Computed values

Lu2La2N3F3 (space group Pm), (001) plane strained biaxially by +1%; r2SCAN; maximum distance from La to its first-shell neighbors: 2.739 Å; out-of-plane strain normal to (001): -1.023 %
LaBN2 (space group P-1); PBEsol; maximum distance from La to its first-shell neighbors: 3.024 Å
LaAsTe (space group Pnma), (001) plane strained biaxially by +1.2%; r2SCAN; maximum distance from La to its first-shell neighbors: 3.355 Å; out-of-plane strain normal to (001): -0.850 %
InRu6La2Si3 (space group Pmm2), uniaxial strain ε = +1.5% along [001]; PBEsol (remark: doubtful); maximum distance from La to its first-shell neighbors: 3.891 Å
lanthanum lutetium oxide (space group C2/m), uniaxial strain ε = -1% along [100]; r2SCAN; maximum distance from La to its first-shell neighbors: 2.662 Å; mean transverse normal strain: 0.394 %